r²SCAN run on orthorhombic NbTi (Pmm2) finished: near-Fermi-level density of states (DOS, window half-width ≈ 0.2 eV) = 1.714 states/eV per atom
r2SCAN+D3(BJ) run on hexagonal titanium(IV) selenide (TiSe₂) (P6₃mc), under biaxial strain of -1.6% in the (0001) plane finished: near-Fermi-level density of states (DOS, window half-width ≈ 0.2 eV) = 0.272 states/eV per atom, elastic strain energy = 5.938 meV per atom, average in-plane stress (tensile positive) = -2.354 GPa